Simulation summary

Crystal; Space group; Case; Functional; Remark; Result
MgPd5P; P4/mmm; dilute Si solute; r2SCAN meta-GGA; it replaces P; "solution enthalpy at the solid solubility limit -0.02 eV; solute relaxation volume 1.5 Å³ per solute atom"
CGdRu2Si; Cmcm, #63; P at infinite dilution; r2SCAN meta-GGA; it replaces Si; "solution enthalpy at the solid solubility limit -0.11 eV; solute relaxation volume -2.0 Å³ per solute atom"
BTi; Pnma, #62; Cu at infinite dilution; r2SCAN meta-GGA; it replaces B; "solution enthalpy at the solid solubility limit 1.87 eV; solute relaxation volume 8.8 Å³ per solute atom"
ScAu; Pm-3m; dilute Si solute; r2SCAN meta-GGA; it replaces Au; "solution enthalpy at the solid solubility limit 0.51 eV; solute relaxation volume -2.2 Å³ per solute atom"
Cu3Mn; Pm-3m, #221; Fe at infinite dilution; r2SCAN meta-GGA; it replaces Cu; "solution enthalpy at the solid solubility limit 0.37 eV; solute relaxation volume -0.4 Å³ per solute atom; magnetic moment of the solute atom 2.8 μB"
Sr2RhO4; I41/acd; dilute Al solute; r2SCAN meta-GGA; it replaces Rh; "solution enthalpy at the solid solubility limit 0.22 eV; solute relaxation volume -7.9 Å³ per solute atom"
CsCl-type CoFe; -; Sr at infinite dilution; r2SCAN meta-GGA; it replaces Fe; "solution enthalpy at the solid solubility limit 4.94 eV; solute relaxation volume 15.7 Å³ per solute atom; magnetic moment of the solute atom -0.1 μB"
TiTaN2; P4/mmm; dilute Sn solute; r2SCAN meta-GGA; it replaces Ta; "solution enthalpy at the solid solubility limit 3.48 eV; solute relaxation volume 3.9 Å³ per solute atom"